Calculated properties

According to r2SCAN on r2SCAN+rVV10 geometries, an F atom (bonded to Ti of the surface) of adsorbed atomic F on (111) face of TiN with NH filling all positions of the missing next nitrogen layer (coverage 1.08 per nm²) (remark: an idealized termination; a bond of the surface opens; the hole is probably overscreened in this small cell) has a Bader charge of F with the core hole (hole charge included) of 0.01 e and a Bader electron gain ΔN of the adsorbate in response to core ionization (overestimates the transferred charge) of 0.31. At the r2SCAN+rVV10 level, a gain peak (mostly the umbrella of CH3 bonded to Si) in the infrared difference spectrum (after less before, reacting groups only, field normal to the surface, 20 cm-1 line width) of the step SiH3CH3(g) → SiH3* + CH3* (at two bonded surface atoms (bare Si and bare Si)) on H/Si(110) (H-capped everywhere but the reacting site) (1.3 nm² cell) (remark: the product may have lower forms) shows a harmonic frequency of 1249 cm-1. According to r2SCAN molecular dynamics, the recoil ejection of F from the surface of initially bare Mo(110), then modified (added F: 10.7 per nm²) (kick along the outward normal to the F atom, which has 2 F-Mo bonds to the surface and is outermost, 0.84 nm² cell at 0 K, one trajectory after a recoil of 5.576 eV) has an E_⊥(F) at t = 7.44 fs of 4.34 eV, an E_⊥(F) at t = 16.38 fs of 2.72 eV, an E_⊥(F) at t = 25.77 fs of 1.72 eV, an E_⊥(F) at t = 40.13 fs of 1.08 eV and an E_⊥(F) at t = 57.38 fs of 0.91 eV. According to PW6B95-D3(BJ)//ωB97X-D3(BJ), an intermediate of the gas-phase ligand exchange ScCp3 + AlCl3 → ScCp2Cl + AlCpCl2 (singlet, with both the old and the new bonds) (remark: not checked against measurements) has an enthalpy relative to the separated reactants at 298 K of -150.3 kJ mol⁻¹. According to PBE0-D3(BJ) on r2SCAN+rVV10 geometries, the reaction Ge-Ge + HF → Ge-F + H-Ge of one molecule with one Ge-Ge bond in non-crystalline GeSe (at one 2.5 Å bond picked for a low product, with the attacked Ge bonded to 3 Se and 1 Ge, and the leaving Ge to 4 Ge at angles of 82°, 107° and 112° to the bond) (remark: not checked against measurements; a learned potential made the glass) has a pre-reaction complex (PRC) formation energy from the free gas molecule and the empty glass host of 0.15 eV. At the rev-vdW-DF2 level, the reaction Al(Me-amd)(CH3)2* → Al(Me-amd)(CH3)* + CH3* on Al-terminated Ni2Al3(10-11) (Me-amd: N,N'-dimethylacetamidinate) (remark: this method missed its lab check) shows a forward barrier E_a,fwd, referenced to the adsorbed reactant of 0.46 eV and a transition-state energy relative to the gas-phase reactant of -1.81 eV. At the rev-vdW-DF2//r2SCAN+rVV10 level, the etch step (*Si)2(*SiH)GeH → the surface without it + GeH2(g) (GeH2 leaving, with its neighbour's H) on H-terminated Si0.5Ge0.5(100)-(2×1) with one H per dimer atom (at the Ge that starts bonded to H at 1.54, Si at 2.40, Si at 2.41 and Si at 2.44 Å, whose 2.41 Å bond breaks, whose 2.40 Å bond breaks, whose 2.44 Å bond breaks, 1.22 nm² cell) (remark: not checked against measurements; one random arrangement of the alloy) shows a reaction energy (to the separated products, at the best site found) of 5.54 eV. According to r2SCAN with HSE06 band edges, Mg at an interstitial site (Mg_i) in cubic ordered In0.25Al0.75As in P-43m (an ordered alloy) (remark: a lower state may be missing; the guest may have taken a host atom's site; such peaks were too low in GaN) has a vertical emission energy for radiative hole capture by the 0 state of 0.67 eV. At the r2SCAN level, a Ga atom (bonded to 4 O; 2.76 Å from the defect) at an O vacancy (charge +2; the missing O was bonded to 1 Ga and 3 Zn; nearest metals Zn at 2.3 Å, Zn at 2.5 Å, Zn at 2.6 Å, Ga at 2.8 Å and Zn at 3.2 Å) in a-In–Ga–Zn–O with cation ratio In:Ga:Zn = 1:3:6 (remark: not checked against measurements; a learned potential made the glass; includes a lasting rearrangement of the glass; without the cell's charged background, about 0.2 eV higher per unit of positive charge; with the core hole its sign may differ) shows a Ga 1s BE shift (initial state only) vs. mean Ga BE of the defect-free film of -0.14 eV and an initial-state ΔBE(Ga 1s) vs. the same atom without the defect of 0.14 eV. According to optB86b-vdW on r2SCAN geometries, Ir on B's site in HfB2 in P6/mmm (remark: not checked against measurements; may not be converged with the cell's size) has an Ir impurity formation energy, referenced to bulk Ir and bulk B of 4.89 eV. According to r2SCAN+rVV10, ZrO2 (polar orthorhombic, No. 29) doped with Y on 6.25% of cation sites and Cl on 3.12% of anion sites (stress-free, one quasi-random Zr30Y2O62Cl2 cell) (remark: not checked against measurements) has a tr(ε_∞)/3 of 5.05. According to RPBE at r2SCAN's lattice, Na on Ga's site in wurtzite GaN in P63mc (charge 0, Cs but nearly C3v symmetry, local vibrational mode: the 2nd highest of 4, mainly a stretch of N-Na, in a phonon gap) (remark: its lab check passed, but had no case like this) has a harmonic vibrational frequency of 475 cm-1. At the r2SCAN level, an O vacancy with one extra F atom near the interface between (001)-oriented bixbyite In2O3 and an amorphous Al2O3 overlayer (2.4 Å into the bixbyite In2O3 from interface 1) (remark: one site in one model; not checked against measurements) shows a binding energy (positive if bound) relative to interstitial F 7.2 Å into the bixbyite In2O3 (Fermi level at the VBM of bixbyite In2O3) of 3.04 eV. According to HSE06, the complex formed by a Si-for-Hf substitution and a Ta-for-Hf substitution (SiHf–TaHf) in ordered Hf0.5Zr0.5O2 in Pc (an ordered alloy, in its lowest form at each charge) (remark: it may have changed its form; not checked against measurements) has a formation energy at -2% (001) biaxial strain relative to the unstrained crystal, charge state +1, Fermi level at the valence band maximum of -174 meV. At the r2SCAN+rVV10 level, the band of the symmetric Hf-O stretch of O bonded to two Hf (one mode per cell) at the reacting site after the step HfCl3* → HfCl2* + Cl* (earlier: HfCl4 dissociates at its bond to Cl) on m-HfO2(-111) surface without adsorbates (1.3 nm² cell) (remark: the product may have lower forms) shows an average bond length for the stretching mode of 1.963 angstrom and an axial component of the bond's Cartesian interatomic force constant of 15.5 eV/Å². At the r2SCAN level, an O atom (neighbours Zn at 1.90 Å (which has 4 O), Zn at 1.99 Å (5 O), In at 2.03 Å (4 O); 3.15 Å from the defect) at an O vacancy holding one H (charge +1; as H on metal; the missing O was bonded to 1 In and 2 Zn; nearest metals Zn at 1.8 Å, Zn at 1.9 Å, In at 2.4 Å, In at 3.4 Å and Zn at 3.5 Å) in indium zinc oxide (amorphous, 1 In per 1 Zn) (remark: such values missed their lab check; a learned potential made the glass) shows a C_Q (e²qQ/h) of ¹⁷O of -3.39 MHz and an EFG asymmetry parameter η of 0.76. At the B3LYP-D4/C-PCM level, transition state 2 in the aqueous-phase scission of the Si-Si bond of Si(OH)3-SiH(SiH3)2, a cluster model of Si, by the OH⁻ anion (3 further explicit waters, etchant at 1 mol/L, associative path; at this point: Si-Si breaks) shows a d(Si–Si) for the bond to the leaving group of 2.751 angstrom and an unsigned wavenumber of the imaginary mode of 127 cm-1. At the r2SCAN ΔSCF on HSE06 geometries level, an Al atom (bonded to 4 O at 1.82 to 2.09 Å and 1 Zn at 2.77 Å; 1.9 Å from the defect's centre; 0.1 Å into the amorphous InGaZn4O7 from the interface) at an O vacancy (charge 0; 0.1 Å into the amorphous Al2O3 from the interface) in a stack of a-Al2O3/a-InGaZn4O7 stack (remark: atoms' shifts narrowly missed their lab check; one small model of the interface; includes a wider rearrangement of the stack; the frozen core made Al's shifts 12% off in test molecules) shows an Al 2p core-level shift relative to the same atom in the defect-free structure of -0.46 eV. According to r2SCAN on HSE06 geometries, the complex formed by a F-for-O substitution and a Zr-for-Y substitution (FO–ZrY) in bixbyite yttrium(III) oxide (charge -1, spin 1/2, on the Y site with 6 O at a mean 2.28 Å, about C1 symmetry, nucleus: F with 3 Y at 2.27 to 2.38 Å, part of the defect, 2.31 Å from the atom with the most spin) (remark: in a test radical the isotropic part was over 25% off the all-electron value) has an isotropic ¹⁹F hyperfine coupling constant of 13.3 MHz and a ¹⁹F dipolar hyperfine coupling T (A∥ = A_iso + 2T) of 2.57 MHz. At the ωB97M-V/SMD//B3LYP-D4 level, the fourth first-order saddle point for rupture of the Mo-O bond of the MoO2(OH)-OMoO2OH cluster (a model of MoO3) by HF2⁻ in aqueous solution (2 further explicit waters, etchant at 1 mol/L, a path on which the metal first binds the new group; at this point: Mo-O breaks) shows an IAO-derived charge of the molybdenum center of 2.00 e and an IAO charge on the leaving O of -0.85 e. At the HSE06 ΔSCF on r2SCAN geometries level, an In atom (neighbours O at 2.07, 2.11, 2.30, 2.30 and 2.55 Å; H at 1.76 Å; nearest metal In at 3.03 Å; 1.76 Å from the defect) at an O vacancy holding one H (charge -1; as H on metal; the missing O was bonded to 2 In and 1 Ga; nearest metals In at 1.6 Å, Ga at 1.8 Å, In at 2.2 Å, In at 3.5 Å and In at 3.5 Å) in indium gallium oxide (amorphous, 2 In per 1 Ga) (remark: not checked against measurements; a learned potential made the glass; it may ionize in a larger cell; metals trap two of the electrons, and in HSE06 such forms are almost never as stable as charge +1; without the cell's charged background, about 0.2 eV higher per unit of positive charge) shows an In 3d binding energy relative to the average for indium in the defect-free film of -0.10 eV. According to r2SCAN ΔSCF, the complex formed by a Cl-for-O substitution and a Ta-for-Zr substitution (ClO–TaZr) in monoclinic zirconium oxide in P2_1/c (charge -2, on the O site with 3 Zr at 2.05 to 2.16 Å, atom: Cl with 3 Zr at 2.44 to 3.31 Å, 1 Ta at 2.46 Å and 8 O at 2.66 to 3.13 Å, part of the defect) (remark: such values missed their lab check, which had only other elements) has a ΔE_B(Cl 2p) relative to Cl_O (q = +1) of -0.89 eV, an initial-state term of ΔE_B(Cl 2p) (reference: Cl on the O site, defect charge +1) of -0.77 eV and a Cl 2p XPS shift due to final-state effects (referenced to chlorine substituting for oxygen in the +1 charge state) of -0.12 eV. At the r2SCAN+rVV10 level, tetragonal P42/nmc HfO2 with Gd substituting 6.25% of the cation sites and charge-compensating vacancies on 1.56% of the O sites (clamped to the polar phase's (001) plane at +2% biaxial strain, in its own lowest orientation, one quasi-random Hf30Gd2O63 cell) (remark: the tetragonal cell is distorted, and is tetragonal only on average) shows a mean net Bader charge of Gd of 2.23 e. According to HSE06 on r2SCAN geometries, a Zn atom (bonded to 4 O; 3.40 Å from the defect) at an O vacancy holding one H (charge +1; as H on metal; the missing O was bonded to 1 Ga and 2 Zn; nearest metals Ga at 1.7 Å, Zn at 1.9 Å, Zn at 3.3 Å, Zn at 3.3 Å and Ga at 3.3 Å) in gallium zinc oxide (amorphous, 1 Ga per 2 Zn) (remark: such values missed their lab check; a learned potential made the glass) has a zinc-67 quadrupolar coupling C_Q of 13.3 MHz.